Computed values

Zr2CoGe (space group P21/m), (110) surface, 9.0 Å film by DFT (r2SCAN) -> mean NN distance 2.504 Å, film thickness t from the outermost nuclear positions 8.598 Å, minimum nearest-neighbour distance 2.351 Å
LaRhSi (space group P213), Sn substituting for Si, 1 in 8 by AM05 (remark: doubtful: it includes the strain energy of another functional's geometry) -> substitution energy 0.9 eV
AlInO3 (space group C2/m) by DFT (r2SCAN) -> average bond length from In to its 4 closest atoms 2.148 Å, average bond length from Al to its 4 closest atoms 1.785 Å
Ge3SeTe2 (space group P3m1), point defect P(Se), site fraction 1/4 by DFT (r2SCAN) -> a 4.037 Å, lattice constant c 11.03 Å, mean distance between the dopant and its 6 nearest neighbours 2.782 Å, relative change in volume per atom -2.192 %